formula  symmetry  theory  B_0 [GPa]
rhombohedral In3Al2N2P3  #160  DFT (PBEsol)  93
orthorhombic MnFe3Co2  #65  MEAM (force field)  192
MoNi3  P63/mmc  SevenNet-l3i5 (machine-learned potential)  227
monoclinic Mn3Fe6CoNi5  #8  PET-OMat-S (machine-learned potential)  98
monoclinic Mg3ZnLa4Sn4  #12  DFT (r2SCAN)  54
tetragonal Y5Cd  #123  DFT (PBEsol)  46
monoclinic Nb4Pd3PtGe4  #6  PET-OMat-S (machine-learned potential)  181
monoclinic Sr4PSbICl  #10  hybrid DFT (HSE06)  26